{"formula": "1T-palladium ditelluride(10-10) surface", "case": "film 10.5 angstroms in thickness", "xc": "DFT (LDA)", "vacuum work function [eV]": 5.11}
{"formula": "hexagonal tantalum disilicide", "case": "Ge_Si defect, 16.7% Ge doping", "xc": "WC", "density of states within about 0.4 eV of the Fermi energy [states/eV per atom]": 0.301}